Within GFN1-xTB (tight binding), a 2D form of W3MoS7Te (under an in-plane biaxial strain of -1.2%) is found to have a calculated E_g of 1.87 eV. TiWO5 (I4mm) was studied in PW91, where its calculated E_g equals 0.76 eV.